When the aqueous oxidation of the Si-C bond of Si(OSiH3)(OH)2-CH3 (a cluster model of a low-k organosilicate) by H2SO5 (3 further explicit waters, etchant at 1 mol/L, its parts already together, multistep oxidation) is calculated with ωB97M-V/SMD//B3LYP-D4 (remark: this method missed its lab check), the ΔE<sub>el</sub>(separated reactants → reactant complex) is -47.3 kJ/mol, the ΔE<sub>elec</sub> of TS1 (Si–O formation, H transfer) vs. separated reactants is 27.5 kJ/mol, the electronic energy of the adduct intermediate relative to the separated reactants is 18.7 kJ/mol and the electronic energy of the exit-channel complex relative to the separated-reactant asymptote is -394.2 kJ/mol.
We ran ωB97M-V/SMD//B3LYP-D4 on aqueous W–N bond cleavage by H<sub>2</sub>O<sub>2</sub> (O–O bond intact) in the WO<sub>2</sub>(OH)-NHWO<sub>2</sub>OH cluster model of an oxidized tungsten nitride surface (3 further explicit waters, etchant at 1 mol/L, a path on which the metal first binds the new group) (remark: this method missed its lab check; includes the metal's uptake of water; the metal may hold too few waters; forms with a further bridge, which can be much lower, were left out) and found that its ΔE<sub>el</sub>(separated reactants → reactant complex) is -125.7 kJ/mol, its electronic energy of the first transition state (W-O bond formation) relative to the separated reactants is -117.5 kJ/mol, its ΔE<sub>el</sub> of the intermediate vs. separated reactants (scissile bond intact, new non-aqua ligand on the metal) is -125.3 kJ/mol, its electronic energy of the second saddle point (W-N breaking) relative to the separated-reactant asymptote is -89.9 kJ/mol and its electronic energy of the exit-channel complex relative to the separated-reactant asymptote is -202.1 kJ/mol.
When In-N bond breaking by HCl(aq) in InN modeled as an In(NH<sub>2</sub>)<sub>2</sub>(NH<sub>3</sub>)-NHIn(NH<sub>2</sub>)<sub>2</sub>(NH<sub>3</sub>) cluster (3 further explicit waters, etchant at 1 mol/L, its parts already together, a path on which the metal first binds the new group) is calculated with ωB97M-V/SMD//B3LYP-D4 (remark: this method missed its lab check; includes the metal's uptake of water; the metal may hold too few waters; forms with a further bridge, which can be much lower, were left out), the ΔE<sub>el</sub>(separated reactants → reactant complex) is -373.6 kJ/mol, the electronic energy of the first transition state (In-Cl bond formation) relative to the separated reactants is -352.5 kJ/mol, the ΔE<sub>el</sub> of the intermediate vs. separated reactants (scissile bond intact, new non-aqua ligand on the metal) is -355.5 kJ/mol, the electronic energy of the second saddle point (In-N breaking) relative to the separated-reactant asymptote is -303.2 kJ/mol and the electronic energy of the exit-channel complex relative to the separated-reactant asymptote is -325.9 kJ/mol.
When the aqueous cleavage of the Si-Si bond of SiH2-SiH2 in the ring SiH2(SiH2)4 (a cluster model of amorphous silicon) by HF (3 further explicit waters, etchant at 1 mol/L, direct path with no adduct) is calculated with ωB97M-V/SMD//B3LYP-D4 (remark: this method missed its lab check), the ΔE<sub>el</sub>(separated reactants → reactant complex) is -27.5 kJ/mol, the electronic energy of the transition state relative to the separated reactants (Si-F forms, Si-Si breaks and 4 H transfers) is 53.9 kJ/mol and the electronic energy of the exit-channel complex relative to the separated-reactant asymptote is -103.2 kJ/mol.
When Si–C bond breaking by F⁻ in aqueous solution for Si(OH)<sub>3</sub>–C<sub>6</sub>H<sub>5</sub>, a cluster model of an unexposed or plasma-treated low-k dielectric film (3 further explicit waters, etchant at 1 mol/L, associative path) is calculated with ωB97M-V/SMD//B3LYP-D4 (remark: this method missed its lab check), the ΔE<sub>el</sub>(separated reactants → reactant complex) is -62.9 kJ/mol, the electronic energy of the first transition state (Si-F bond formation) relative to the separated reactants is -27.8 kJ/mol, the electronic energy of the adduct intermediate relative to the separated reactants is -48.5 kJ/mol, the electronic energy of the second transition state (Si–C bond breaking with 2 hydrogen transfers) with respect to the isolated reactants is 70.1 kJ/mol and the electronic energy of the exit-channel complex relative to the separated-reactant asymptote is -142.1 kJ/mol.
We ran ωB97M-V/SMD//B3LYP-D4 on the aqueous cleavage of the Si-Si bond of SiHF-Si on an edge of a ten-atom cage cut from silicon and capped with H, as on a (100) face (a cluster model of silicon) by acid hydrolysis with H3O⁺ (3 further explicit waters, etchant at 1 mol/L, associative path) (remark: this method missed its lab check; probably too high, as the hydronium must stay beside the bond) and found that its ΔE<sub>el</sub>(separated reactants → reactant complex) is -26.3 kJ/mol, its relative electronic energy of TS1 (Si–O formation and 2 H transfers, separated reactants taken as zero) is 56.3 kJ/mol, its electronic energy of the adduct intermediate relative to the separated reactants is 52.5 kJ/mol, its second-TS electronic energy referenced to the separated reactants, Si-Si breaks with 2 H transferred is 73.4 kJ/mol and its electronic energy of the exit-channel complex relative to the separated-reactant asymptote is -93.4 kJ/mol.
We ran ωB97M-V/SMD//B3LYP-D4 on the aqueous SiH<sub>2</sub>(GeH<sub>3</sub>)-GeH<sub>3</sub> + F⁻ reaction (Si–Ge cleavage, SiGe cluster model) (no further explicit waters, etchant at 1 mol/L, associative path) (remark: this method missed its lab check; with so few waters the separated reactants lie too high, so the etchant seems too reactive) and found that its ΔE<sub>el</sub>(separated reactants → reactant complex) is -2.9 kJ/mol, its electronic energy of the adduct intermediate relative to the separated reactants is -57.0 kJ/mol and its electronic energy of the exit-channel complex relative to the separated-reactant asymptote is -35.5 kJ/mol.
When OH⁻-mediated Ge–Si bond breaking with N(CH<sub>3</sub>)<sub>4</sub>⁺ participation in the SiGe model compound Ge(OH)<sub>3</sub>-SiH<sub>3</sub> in water (3 further explicit waters, etchant at 1 mol/L, its parts already together, associative path) is calculated with ωB97M-V/SMD//B3LYP-D4 (remark: this method missed its lab check), the ΔE<sub>el</sub>(separated reactants → reactant complex) is -69.2 kJ/mol, the electronic energy of the first transition state (Ge-O bond formation) relative to the separated reactants is -47.7 kJ/mol, the electronic energy of adduct IM1 with respect to the separated reactants is -76.3 kJ/mol, the electronic energy of the second saddle point (Ge-Si breaking) relative to the separated-reactant asymptote is 1.9 kJ/mol, the electronic energy of the post-cleavage intermediate Int2 (new ligand on the central atom) relative to the separated-reactant asymptote is 2.2 kJ/mol and the electronic energy of the third transition state (hydrogen transfer) with respect to the separated reactants is 15.9 kJ/mol.
When cleavage of Ge–O in Ge(GeH<sub>3</sub>)<sub>3</sub>–OGeH<sub>3</sub> by HF (aq.), native Ge oxide cluster model (3 further explicit waters, etchant at 1 mol/L, associative path) is calculated with ωB97M-V/SMD//B3LYP-D4 (remark: this method missed its lab check), the ΔE<sub>el</sub>(separated reactants → reactant complex) is -41.4 kJ/mol, the electronic energy of the adduct intermediate relative to the separated reactants is -49.5 kJ/mol and the electronic energy of the exit-channel complex relative to the separated-reactant asymptote is -52.4 kJ/mol.
We ran ωB97M-V/SMD//B3LYP-D4 on the aqueous cleavage of the Si-O bond of Si(OH)2-O in the ring Si(OH)2O(SiH2O)3 (a cluster model of SiO2) by HF with H3PO4 (3 further explicit waters, etchant at 1 mol/L, its parts already together, associative path) (remark: this method missed its lab check) and found that its ΔE<sub>el</sub>(separated reactants → reactant complex) is -45.6 kJ/mol, its ΔE<sub>elec</sub> of TS1 (Si–F formation, H transfer) vs. separated reactants is -20.7 kJ/mol, its electronic energy of the adduct intermediate relative to the separated reactants is -36.3 kJ/mol, its electronic energy of TS2 (Si-O bond cleavage and H transfer) relative to the separated reactants is -24.7 kJ/mol and its electronic energy of the exit-channel complex relative to the separated-reactant asymptote is -58.1 kJ/mol.
When the aqueous cleavage of the Si-N bond of the silicon-rich nitride cluster model Si(SiH<sub>3</sub>)<sub>3</sub>-NHSiH<sub>3</sub> by OH⁻ (3 further explicit waters, etchant at 1 mol/L, associative path) is calculated with ωB97M-V/SMD//B3LYP-D4 (remark: this method missed its lab check), the ΔE<sub>el</sub>(separated reactants → reactant complex) is -31.7 kJ/mol, the electronic energy of the first transition state (Si-O bond formation) relative to the separated reactants is -37.0 kJ/mol, the electronic energy of the adduct intermediate relative to the separated reactants is -60.5 kJ/mol, the electronic energy of TS2 (Si-N bond cleavage and H transfer) relative to the separated reactants is -10.1 kJ/mol and the electronic energy of the exit-channel complex relative to the separated-reactant asymptote is -90.4 kJ/mol.
We ran ωB97M-V/SMD//B3LYP-D4 on In(OH)<sub>2</sub>(H<sub>2</sub>O)–AsH<sub>2</sub> + H<sub>3</sub>O⁺(aq) (In–As acid hydrolysis, InAs cluster model) (no further explicit waters, etchant at 1 mol/L, hydrolysis) (remark: this method missed its lab check; includes the metal's uptake of water; the metal may hold too few waters; with so few waters the separated reactants lie too high, so the etchant seems too reactive) and found that its ΔE<sub>el</sub>(separated reactants → reactant complex) is -133.3 kJ/mol, its electronic energy of the first transition state relative to the separated reactants (2 H transfers) is -6.3 kJ/mol, its electronic energy of the intermediate relative to the separated reactants (with the bond whole and no new group other than water on the metal) is -78.5 kJ/mol, its electronic energy of the second saddle point (In-As breaking) relative to the separated-reactant asymptote is -38.7 kJ/mol and its electronic energy of the exit-channel complex relative to the separated-reactant asymptote is -40.5 kJ/mol.
We ran ωB97M-V/SMD//B3LYP-D4 on the breaking of the Si-O bond of Si(NH<sub>2</sub>)<sub>3</sub>-OSiH<sub>3</sub> by HF together with HCl in water (silicon oxynitride cluster model) (3 further explicit waters, etchant at 1 mol/L, its parts already together, associative path) (remark: this method missed its lab check) and found that its ΔE<sub>el</sub>(separated reactants → reactant complex) is -102.5 kJ/mol, its electronic energy of the first transition state (Si-F bond formation) relative to the separated reactants is -86.9 kJ/mol, its electronic energy of adduct IM1 with respect to the separated reactants is -195.8 kJ/mol, its electronic energy of TS2 (Si–O bond formation) relative to separated reactants is -167.8 kJ/mol, its ΔE<sub>el</sub>(separated reactants → adduct IM2) is -185.5 kJ/mol and its electronic energy of the third transition state (hydrogen transfer) with respect to the separated reactants is -173.6 kJ/mol.
We ran ωB97M-V/SMD//B3LYP-D4 on aqueous etching of the B–O linkage of the cluster BF<sub>2</sub>-OSi(OH)<sub>3</sub>, modelling borosilicate glass, by two HF molecules (3 further explicit waters, etchant at 1 mol/L, its parts already together, associative path) (remark: this method missed its lab check) and found that its ΔE<sub>el</sub>(separated reactants → reactant complex) is -46.0 kJ/mol, its relative electronic energy of TS1 (B–F formation and 3 H transfers, separated reactants taken as zero) is -43.8 kJ/mol, its electronic energy of adduct IM1 with respect to the separated reactants is -108.9 kJ/mol, its relative electronic energy of TS2 (2 H transfers, separated reactants as zero) is -86.0 kJ/mol, its ΔE<sub>el</sub>(separated reactants → adduct IM2) is -94.4 kJ/mol and its electronic energy of the exit-channel complex relative to the separated-reactant asymptote is -134.7 kJ/mol.
When the aqueous cleavage of the Si-N bond of SiCl(OH)2-NHSiH3 (a cluster model of nitride with leftover Cl) by H2PO4⁻ (3 further explicit waters, etchant at 1 mol/L, associative path) is calculated with ωB97M-V/SMD//B3LYP-D4 (remark: this method missed its lab check), the ΔE<sub>el</sub>(separated reactants → reactant complex) is -52.0 kJ/mol, the electronic energy of the first transition state (Si-O bond formation) relative to the separated reactants is -52.2 kJ/mol, the electronic energy of adduct IM1 with respect to the separated reactants is -60.9 kJ/mol, the second-step (H transfer) transition-state electronic energy relative to the reactants at infinite separation is -36.2 kJ/mol, the ΔE<sub>el</sub>(separated reactants → adduct IM2) is -84.8 kJ/mol and the electronic energy of the third saddle point (Si-N breaking) relative to the separated-reactant limit is -56.1 kJ/mol.
We ran ωB97M-V/SMD//B3LYP-D4 on H<sub>3</sub>O⁺-assisted cleavage of the Ge–N bond in GeF<sub>3</sub>-NH<sub>2</sub> (a model cluster for the oxidized germanium nitride surface) by HF in water (3 further explicit waters, etchant at 1 mol/L, its parts already together, associative path) (remark: this method missed its lab check) and found that its ΔE<sub>el</sub>(separated reactants → reactant complex) is -33.4 kJ/mol, its ΔE<sub>elec</sub> of TS1 (Ge–F formation, H transfer) vs. separated reactants is -28.7 kJ/mol, its electronic energy of adduct IM1 with respect to the separated reactants is -83.3 kJ/mol, its second-step (H transfer) transition-state electronic energy relative to the reactants at infinite separation is -79.0 kJ/mol, its ΔE<sub>el</sub>(separated reactants → adduct IM2) is -126.0 kJ/mol and its ΔE(TS3) from separated reactants, Ge–O formation with H transfer is -116.2 kJ/mol.
We ran ωB97M-V/SMD//B3LYP-D4 on the aqueous cleavage of the Si-O bond of Si(OH)3-OB(OH)2 (a cluster model of borosilicate glass) by F⁻ with NH4⁺ (3 further explicit waters, etchant at 1 mol/L, its parts already together, associative path) (remark: this method missed its lab check) and found that its ΔE<sub>el</sub>(separated reactants → reactant complex) is -69.7 kJ/mol, its electronic energy of the first transition state (Si-F bond formation) relative to the separated reactants is -37.5 kJ/mol, its electronic energy of the adduct intermediate relative to the separated reactants is -72.4 kJ/mol, its electronic energy of the second saddle point (Si-O breaking) relative to the separated-reactant asymptote is -28.4 kJ/mol and its electronic energy of the exit-channel complex relative to the separated-reactant asymptote is -49.9 kJ/mol.
When the aqueous cleavage of the Si-N bond of Si(SiH3)2(NH2)-NHSiH3 (a cluster model of silicon-rich nitride) by HF (3 further explicit waters, etchant at 1 mol/L, associative path) is calculated with ωB97M-V/SMD//B3LYP-D4 (remark: this method missed its lab check), the ΔE<sub>el</sub>(separated reactants → reactant complex) is -54.7 kJ/mol, the electronic energy of the first transition state (Si-F bond formation) relative to the separated reactants is -54.0 kJ/mol, the electronic energy of adduct IM1 with respect to the separated reactants is -100.7 kJ/mol, the relative electronic energy of TS2 (2 H transfers, separated reactants as zero) is -20.9 kJ/mol, the ΔE<sub>el</sub>(separated reactants → adduct IM2) is -74.4 kJ/mol and the electronic energy of the exit-channel complex relative to the separated-reactant asymptote is -123.4 kJ/mol.
We ran ωB97M-V/SMD//B3LYP-D4 on the wet-chemical step in which aqueous HF<sub>2</sub>⁻ breaks the Si-Cl bond on post-halogen-etch silicon (modeled as the cluster Si(SiH<sub>3</sub>)<sub>3</sub>-Cl) (no further explicit waters, etchant at 1 mol/L, associative path) (remark: this method missed its lab check; with so few waters the separated reactants lie too high, so the etchant seems too reactive) and found that its ΔE<sub>el</sub>(separated reactants → reactant complex) is -12.5 kJ/mol, its electronic energy of the adduct intermediate relative to the separated reactants is -70.5 kJ/mol and its electronic energy of the exit-channel complex relative to the separated-reactant asymptote is -81.5 kJ/mol.
When the aqueous cleavage of the Ge-H bond of Ge(GeH3)(SiH3)2-H (a cluster model of SiGe) by OH⁻ (3 further explicit waters, etchant at 1 mol/L, direct path with no adduct) is calculated with ωB97M-V/SMD//B3LYP-D4 (remark: this method missed its lab check), the ΔE<sub>el</sub>(separated reactants → reactant complex) is -23.8 kJ/mol, the electronic energy of the transition state relative to the separated reactants (Ge-O forms, Ge-H breaks and H transfer) is 84.8 kJ/mol and the electronic energy of the exit-channel complex relative to the separated-reactant asymptote is -4.4 kJ/mol.
We ran ωB97M-V/SMD//B3LYP-D4 on the aqueous cleavage of the Si-O bond of Si(OH)3-OH by water (helped by H2PO4⁻) (3 further explicit waters, etchant at 1 mol/L, associative path) (remark: this method missed its lab check) and found that its ΔE<sub>el</sub>(separated reactants → reactant complex) is -52.9 kJ/mol, its ΔE<sub>elec</sub> of TS1 (Si–O formation, H transfer) vs. separated reactants is -3.5 kJ/mol, its electronic energy of adduct IM1 with respect to the separated reactants is -5.7 kJ/mol, its second-step (H transfer) transition-state electronic energy relative to the reactants at infinite separation is -0.7 kJ/mol, its ΔE<sub>el</sub>(separated reactants → adduct IM2) is -18.0 kJ/mol and its electronic energy of the third saddle point (Si-O breaking) relative to the separated-reactant limit is -9.2 kJ/mol.
When Ge(OH)<sub>3</sub>–OGe(OH)<sub>3</sub> + H<sub>3</sub>O⁺(aq) (Ge–O acid hydrolysis, GeO<sub>2</sub> cluster model) (6 further explicit waters, etchant at 1 mol/L, associative path) is calculated with ωB97M-V/SMD//B3LYP-D4 (remark: this method missed its lab check; probably too high, as the hydronium must stay beside the bond), the ΔE<sub>el</sub>(separated reactants → reactant complex) is -65.4 kJ/mol, the electronic energy of the first transition state (Ge-O bond formation) relative to the separated reactants is -46.3 kJ/mol, the electronic energy of adduct IM1 with respect to the separated reactants is -55.9 kJ/mol, the second-step (H transfer) transition-state electronic energy relative to the reactants at infinite separation is -35.6 kJ/mol, the ΔE<sub>el</sub>(separated reactants → adduct IM2) is -37.7 kJ/mol and the electronic energy of the third transition state (hydrogen transfer) with respect to the separated reactants is -29.4 kJ/mol.
We ran ωB97M-V/SMD//B3LYP-D4 on hydrolysis of the Si–N bond in the silicon nitride cluster model SiF<sub>3</sub>-N(SiH<sub>3</sub>)<sub>2</sub> by water in aqueous solution (4 further explicit waters, in pure water, associative path) (remark: this method missed its lab check) and found that its ΔE<sub>el</sub>(separated reactants → reactant complex) is -29.4 kJ/mol, its electronic energy of adduct IM1 with respect to the separated reactants is -60.5 kJ/mol, its second-step (H transfer) transition-state electronic energy relative to the reactants at infinite separation is -54.2 kJ/mol, its ΔE<sub>el</sub>(separated reactants → adduct IM2) is -65.4 kJ/mol, its electronic energy of the third transition state (hydrogen transfer) with respect to the separated reactants is -32.6 kJ/mol and its relative electronic energy of intermediate 3 (adduct, separated reactants as zero) is -61.8 kJ/mol.
We ran ωB97M-V/SMD//B3LYP-D4 on Zr–O bond cleavage in the zirconium silicate cluster model Zr(OSiH<sub>3</sub>)<sub>2</sub>(OH)–OSiH<sub>3</sub> by HF with H<sub>3</sub>O⁺ in aqueous solution (3 further explicit waters, etchant at 1 mol/L, its parts already together, a path on which the metal first binds the new group) (remark: this method missed its lab check; includes the metal's uptake of water; the metal may hold too few waters; forms with a further bridge, which can be much lower, were left out) and found that its ΔE<sub>el</sub>(separated reactants → reactant complex) is -144.9 kJ/mol, its electronic energy of the first transition state (Zr-F bond formation) relative to the separated reactants is -119.5 kJ/mol, its electronic energy of the first intermediate (bond intact, new non-water ligand on the metal) relative to the separated reactants is -124.4 kJ/mol, its relative electronic energy of TS2 (2 H transfers, separated reactants as zero) is -125.5 kJ/mol, its electronic energy of IM2 (uncleaved, with a new non-water group attached to the metal) relative to the sum of the isolated reactant energies is -173.3 kJ/mol and its third-intermediate electronic energy relative to separated reactants, before bond cleavage with a new non-water group on the metal centre is -174.4 kJ/mol.
When the aqueous cleavage of the Ge-Ge bond of GeH(OH)2-GeH3 (a cluster model of germanium) by water (helped by H3PO4) (3 further explicit waters, etchant at 1 mol/L, direct path with no adduct) is calculated with ωB97M-V/SMD//B3LYP-D4 (remark: this method missed its lab check), the ΔE<sub>el</sub>(separated reactants → reactant complex) is -49.0 kJ/mol, the electronic energy of the first transition state relative to the separated reactants (Ge-O forms, Ge-Ge breaks and H transfer) is 96.8 kJ/mol, the ΔE<sub>el</sub>(INT, bond cleaved, new group on the central atom) vs. separated reactants is 89.6 kJ/mol, the relative electronic energy of TS2 (2 H transfers, separated reactants as zero) is 102.0 kJ/mol and the electronic energy of the exit-channel complex relative to the separated-reactant asymptote is -37.9 kJ/mol.
When the aqueous GaCl<sub>2</sub>(H<sub>2</sub>O)-OGa(OH)<sub>2</sub>(H<sub>2</sub>O) + F⁻ reaction (Ga–O cleavage, Ga<sub>2</sub>O<sub>3</sub> cluster model) (3 further explicit waters, etchant at 1 mol/L, a path on which the metal first binds the new group) is calculated with ωB97M-V/SMD//B3LYP-D4 (remark: this method missed its lab check; includes the metal's uptake of water; the metal may hold too few waters; forms with a further bridge, which can be much lower, were left out), the ΔE<sub>el</sub>(separated reactants → reactant complex) is -87.7 kJ/mol, the electronic energy of the first transition state (Ga-F bond formation) relative to the separated reactants is -71.4 kJ/mol, the ΔE<sub>el</sub> of the intermediate vs. separated reactants (scissile bond intact, new non-aqua ligand on the metal) is -103.2 kJ/mol, the electronic energy of the second saddle point (Ga-O breaking) relative to the separated-reactant asymptote is -82.8 kJ/mol and the electronic energy of the exit-channel complex relative to the separated-reactant asymptote is -95.9 kJ/mol.
When Si-N bond breaking by H2O in the water-solvated SiF<sub>3</sub>-NHCH<sub>3</sub> cluster model of SiCN (3 further explicit waters, in pure water, associative path) is calculated with ωB97M-V/SMD//B3LYP-D4 (remark: this method missed its lab check), the ΔE<sub>el</sub>(separated reactants → reactant complex) is -19.2 kJ/mol, the electronic energy of the first transition state (Si-O bond formation) relative to the separated reactants is -20.1 kJ/mol, the electronic energy of adduct IM1 with respect to the separated reactants is -43.2 kJ/mol, the ΔE<sub>el</sub>(separated reactants → adduct IM2) is -46.2 kJ/mol, the E(TS3) − E(separated reactants) for the step with 2 H transfers is -40.5 kJ/mol and the relative electronic energy of intermediate 3 (adduct, separated reactants as zero) is -115.3 kJ/mol.
We ran ωB97M-V/SMD//B3LYP-D4 on peracetic acid oxidation of the Si–C bond of the low-k organosilicate model cluster Si(OSiH<sub>3</sub>)<sub>2</sub>(OH)–CH<sub>3</sub> in water (3 further explicit waters, etchant at 1 mol/L, multistep oxidation) (remark: this method missed its lab check) and found that its ΔE<sub>el</sub>(separated reactants → reactant complex) is -42.8 kJ/mol, its relative electronic energy of TS1 (Si–O formation and 3 H transfers, separated reactants taken as zero) is 42.1 kJ/mol, its electronic energy of the adduct intermediate relative to the separated reactants is 3.1 kJ/mol and its electronic energy of the exit-channel complex relative to the separated-reactant asymptote is -387.2 kJ/mol.
When the aqueous cleavage of the Si-O bond of Si(OH)3-OTi(OH)3 (a cluster model of a silicate of Ti) by HF2⁻ (3 further explicit waters, etchant at 1 mol/L, associative path) is calculated with ωB97M-V/SMD//B3LYP-D4 (remark: this method missed its lab check; includes the metal's uptake of water; the metal may hold too few waters; forms with a further bridge, which can be much lower, were left out), the ΔE<sub>el</sub>(separated reactants → reactant complex) is -100.9 kJ/mol, the electronic energy of the first transition state (Si-F bond formation) relative to the separated reactants is -70.3 kJ/mol, the electronic energy of the adduct intermediate relative to the separated reactants is -100.8 kJ/mol, the electronic energy of the second saddle point (Si-O breaking) relative to the separated-reactant asymptote is -65.6 kJ/mol and the electronic energy of the exit-channel complex relative to the separated-reactant asymptote is -84.5 kJ/mol.
When the breaking of the Si-O bond in Si(OH)<sub>3</sub>-OH with HF<sub>2</sub>⁻ as the aqueous etching species (4 further explicit waters, etchant at 1 mol/L, associative path) is calculated with ωB97M-V/SMD//B3LYP-D4 (remark: this method missed its lab check), the ΔE<sub>el</sub>(separated reactants → reactant complex) is -57.8 kJ/mol, the ΔE<sub>elec</sub> of TS1 (Si–F formation, H transfer) vs. separated reactants is -20.2 kJ/mol, the electronic energy of adduct IM1 with respect to the separated reactants is -38.7 kJ/mol, the second-step (H transfer) transition-state electronic energy relative to the reactants at infinite separation is -37.3 kJ/mol, the ΔE<sub>el</sub>(separated reactants → adduct IM2) is -53.7 kJ/mol and the electronic energy of the third saddle point (Si-O breaking) relative to the separated-reactant limit is -44.7 kJ/mol.
When the aqueous cleavage of the Si-O bond of SiF3-OHf(OH)3 (a cluster model of a silicate of Hf) by acid hydrolysis with H3O⁺ (3 further explicit waters, etchant at 1 mol/L, associative path) is calculated with ωB97M-V/SMD//B3LYP-D4 (remark: this method missed its lab check; includes the metal's uptake of water; the metal may hold too few waters; forms with a further bridge, which can be much lower, were left out), the ΔE<sub>el</sub>(separated reactants → reactant complex) is -142.2 kJ/mol, the ΔE<sub>elec</sub> of TS1 (Si–O formation, H transfer) vs. separated reactants is -113.3 kJ/mol, the electronic energy of adduct IM1 with respect to the separated reactants is -134.4 kJ/mol, the relative electronic energy of TS2 (2 H transfers, separated reactants as zero) is -91.5 kJ/mol, the ΔE<sub>el</sub>(separated reactants → adduct IM2) is -125.7 kJ/mol and the electronic energy of the third saddle point (Si-O breaking) relative to the separated-reactant limit is -94.1 kJ/mol.
When the aqueous oxidation of the Si-H bond of Si-H on the dimer of a nine-atom cage cut from Si(100) and capped with H (a cluster model of silicon) by H2O2 with NH3 (3 further explicit waters, etchant at 1 mol/L, its parts already together, multistep oxidation) is calculated with ωB97M-V/SMD//B3LYP-D4 (remark: this method missed its lab check), the ΔE<sub>el</sub>(separated reactants → reactant complex) is -29.3 kJ/mol, the electronic energy of the first transition state (Si-O bond formation) relative to the separated reactants is -0.2 kJ/mol, the electronic energy of the adduct intermediate relative to the separated reactants is -12.8 kJ/mol and the electronic energy of the exit-channel complex relative to the separated-reactant asymptote is -443.8 kJ/mol.